[DD-r2SCANH] Rb3KAu2Sb2 (Pm), neutral Rb-on-K antisite, 32-atom cell: computed largest energy gap near the Fermi level = 2.018 eV, computed HOMO-LUMO gap = 2.018 eV
[SOGGA] Pd-Cu-Sn compound Pd4CuSn (No. 12), (010) slab, 12.9 Å thin film (remark: doubtful: it includes the strain energy of another functional's geometry): γ_surf = 1.81 J/m²
[mBEEF] K2CdSbH(010) slab (No. 11), 7.2 Å thin film: CBM depth below vacuum = 2.04 eV
[HSEsol] cadmium zinc tin oxide CdZn3Sn2O8 (No. 166), V_Zn (q = 0), simulation box of 28 atoms: computed largest energy gap near the Fermi level = 1.145 eV, computed HOMO-LUMO gap = 0.000 eV, M_tot per cell = 2 μB, largest single-site spin moment (m_max) = 0.368 μB
[optB88-vdW] MgYRh2SnSi (C2/m) (remark: doubtful: it includes the strain energy of another functional's geometry): formation energy = -0.56 eV atom⁻¹
[SG4] Sc-Cu-Zn compound Sc2Cu2Zn (No. 127), In_Zn, 1 of 6 replaced: density of states within about 0.4 eV of the Fermi energy = 0.805 states/eV per atom
[GAM] Mg5CdSe6 (C2/m) (remark: doubtful: it includes the strain energy of another functional's geometry): excess enthalpy over a mechanical mixture of P3121 CdSe and P3121 MgSe = 26.82 meV per atom
[HISS] yttrium zirconium arsenide YZrAs (No. 139), (100) slab, 8.1 Å thin film: work function Φ = 3.50 eV
[r2SCAN+rVV10] NiRe2O8 (P-3m1), sheet, 2 layers: cleavage energy = 0.49 J/m²
[vdW-DF2] ordered Sc0.5Al0.5N (No. 12), Sn_Al (site 3 of 3), 1 of 8 replaced (remark: doubtful: it includes the strain energy of another functional's geometry): substitution energy = 5.15 eV
[DFT-LDA] zirconium titanium nickel telluride ZrTiNi4Te6 (No. 6) (remark: doubtful: it includes the strain energy of another functional's geometry): formation energy = -0.42 eV atom⁻¹
[HSE] YPdBC(100) slab (No. 129), 5.6 Å thin film (remark: doubtful: it includes the strain energy of another functional's geometry): γ_surf = 1.96 J/m²
[GGA-PBEsol] YAsTe (Pnma), (001) surface, 4.0 Å film: mean nearest-neighbour distance = 2.818 Å, film thickness (nucleus to nucleus) = 3.627 Å, separation of the closest pair of atoms = 2.553 Å
[r2SCAN+D3(BJ)] Cd5S2Se3 (I-4m2): formation energy = -0.78 eV atom⁻¹
[GGA-PBEsol] V-Zn compound VZn7 (No. 225), Vac_Zn (q = 0) (next to 2 V and 10 Zn), supercell of 32 atoms, under vanadium-rich conditions (remark: doubtful): E_form = 0.08 eV
[r²SCAN] omega-phase titanium, Re_Ti (11-fold site), 1 of 36 replaced: a = 4.555 Å, c = 2.840 Å, average distance from the dopant site to its 11 nearest neighbors = 2.850 Å, change in average atomic volume = -0.025 %